DFT results

A Ga atom (bonded to 4 O; 3.59 Å from the defect) at interstitial H (charge -1; as a hydroxyl; nearest metals Zn at 2.4 Å, Zn at 2.4 Å, Ga at 2.6 Å, In at 2.9 Å and In at 3.5 Å) in reduced-density amorphous InGaZnO₄ (ρ = 5.24 g cm⁻³) was studied in LAK on r2SCAN geometries (remark: such values missed their lab check; a learned potential made the glass; it may ionize in a larger cell; metals trap two of the electrons, and in HSE06 such forms are almost never as stable as charge +1), where its nuclear quadrupole coupling constant C_Q of ⁷¹Ga equals 21.4 MHz.

Within ωB97X-D3(BJ), the transition state of the gas-phase oxidative addition Ru(cymene) + H2O → RuH(cymene)(OH) (singlet path; cymene: p-cymene) is found to have an O···H separation in the bond undergoing cleavage of 1.24 Å, a MBO of the breaking O–H bond of 0.45, a distance between the Ru and O atoms of the bond being made of 2.10 Å, a MBO of the forming Ru–O bond of 0.43, a distance between the Ru and H atoms of the bond being made of 1.67 Å and a MBO of the forming Ru–H bond of 0.57.

Within HSE06 ΔSCF on r2SCAN geometries, Si on P's site in zinc-blende InP (F-43m) (charge -1, atom: In with 1 Si at 2.53 Å and 3 P at 2.58 Å, 2.5 Å from the defect) (remark: such values missed their lab check, which had only other elements; one k-point can split like atoms by about 0.3 eV) is found to have an In 3d binding energy shift with respect to the pristine bulk of -0.63 eV.

The reaction O-H* + TiCl4 → O-TiCl3* + HCl (first ligand exchange) on (010)-oriented β-Ga₂O₃ with a hydroxylated surface, 5.8 terminal and 5.8 bridge-bonded OH per nm² (periodic surface cell, 1.37 nm²) was studied in transition-state theory on ωB97M-V//r2SCAN+rVV10 (remark: r2SCAN+rVV10 missed its lab check on barriers; other bonds change too; the products lie above the transition state), where its log10 of the rate coefficient in s⁻¹ for the barrier crossing out of an intermediate at 100 °C equals 3.7, its log10 of the rate coefficient in s⁻¹ for the barrier crossing out of an intermediate at 200 °C equals 5.5, its log10 of the rate coefficient in s⁻¹ for the barrier crossing out of an intermediate at 300 °C equals 6.8 and its log10 of the rate coefficient in s⁻¹ for the barrier crossing out of an intermediate at 400 °C equals 7.6.